Ga$_{7}$AlAs$_{8}$ in F-43m, No. 216, Na$_{\mathrm{i}}$ center, atomically ordered alloy / r²SCAN / Bader charge on Na for defect charge state q = +1: 0.80 e